{"formula": "BaLaAgS₃", "sg": "#11", "case": "(0 1 0) surface plane, thickness t = 8.5 Å", "xc": "MACE-MPA-0 (machine-learned potential)", "surface energy [J/m2]": 0.67}